Calculated properties

Calculations on Ba4TiSn3Si12O36 in P312 with hybrid DFT (HSE06) yield a computed fundamental gap including spin–orbit effects of 5.30 eV.

With DFT (r2SCAN), we obtain for Ca6Ag3Si5 in Cm a V/N of 23.0 A^3/atom.

With DFT (r2SCAN), we obtain for Zr4RhIr in I422 a Fermi-level DOS projected onto Zr 4d orbitals (per eV per Zr atom) of 1.26, a Fermi-level DOS projected onto Rh 4d orbitals (per eV per Rh atom) of 0.44 and a Fermi-level DOS projected onto Ir 5d orbitals (per eV per Ir atom) of 0.45.

Calculations on MgZn3Sb3 in R-3 with DFT (r2SCAN) yield an unscreened free-carrier plasma energy ħω_p of 3.33 eV, a minimum unscreened plasma energy over polarizations of 2.57 eV, a lowest-energy plasmon of 13.87 eV, an absorptance averaged over the solar spectrum in the opaque limit of 57 %, a light transmittance τ_v of a 10 nm layer of 34 % and a hyperbolic bandwidth of 0.00 eV.